Simulation summary

compound  space group  system  method  quadrupole coupling eQVzz/h of ²⁷Al [MHz]  field-gradient asymmetry η  net spin on the atom (in its Voronoi cell) [electrons]  net s spin on the atom (in its PAW sphere) [electrons]  net p spin on the atom (in its PAW sphere) [electrons]  net d spin on the atom (in its PAW sphere) [electrons]
wurtzite AlN  P6₃mc  lithium–hafnium defect pair (LiAl–HfAl), charge +1, spin 1, about Cs symmetry, nucleus: Al with 4 N at 1.87 to 1.91 Å, 1.91 Å from the atom with the most spin, mean of 2 alike  HSE06 hybrid DFT  6.47  0.06  0.001  -0.003  -0.004  0.004
θ-Al2O3  C2/m  vacancy of O next to a vacancy of O, charge -1, spin 1/2, on the O site with 3 Al at a mean 1.83 Å and the O site with 3 Al at a mean 1.79 Å, about C1 symmetry, nucleus: Al with 3 O at 1.79 to 1.84 Å, 3.15 Å from the atom with the most spin  HSE06 hybrid DFT  12.3  0.87  0.137  0.036  0.031  0.008